Computed values

We ran PBEsol on VW4Ge3Si7 (Cm) (-3.6% biaxial strain in the (100) plane, other dimensions held) and found that its avg. NN distance r_NN is 2.521 Å, its distance from tungsten to the closest atom in its first coordination shell is 2.530 Å and its distance from W to its farthest first-shell neighbor is 2.773 Å. When a sheet of WMoO6 is calculated with HSEsol, the calculated band-gap energy is 2.37 eV.